Calculated properties

r2SCAN run on SiSn (I212121, No. 24) finished: Voigt–Reuss–Hill shear modulus = 41.68 GPa, Hill-averaged Young's modulus = 102.8 GPa, Voigt-Reuss-Hill Poisson ratio ν_VRH = 0.233, Vickers hardness predicted by an empirical model = 6.294 GPa, aggregate compressional wave velocity V_P = 5.133 km s⁻¹
PET-OMat-S (machine-learned potential) run on NbNiPt (C2/c, No. 15) finished: Voigt–Reuss–Hill shear modulus = 84.67 GPa, Hill-averaged Young's modulus = 224.1 GPa, frequency of the highest optical mode at Γ in the computed cell = 256.8 1/cm, mixing enthalpy with respect to Immm NbPt2 and Immm NbNi2 = -13.14 meV per atom, Voigt-Reuss-Hill Poisson ratio ν_VRH = 0.323, aggregate compressional wave velocity V_P = 4.997 km s⁻¹
HSE06 run on Ru4NiRh3P4 (P-43m, No. 215) finished: Voigt–Reuss–Hill shear modulus = 64.65 GPa, Hill-averaged Young's modulus = 179.3 GPa, elastic stiffness constant C11 = 527.1 GPa, elastic stiffness constant C12 = 132.2 GPa, elastic stiffness constant C44 = 23.47 GPa, Voigt-Reuss-Hill Poisson ratio ν_VRH = 0.387
N12 run on ScGa2AlN4 (Pmm2, No. 25) finished: Voigt–Reuss–Hill shear modulus = 81.80 GPa, Hill-averaged Young's modulus = 213.0 GPa, Voigt-Reuss-Hill Poisson ratio ν_VRH = 0.302, aggregate compressional wave velocity V_P = 7.761 km s⁻¹, shear sound speed (polycrystalline) = 4.134 km s⁻¹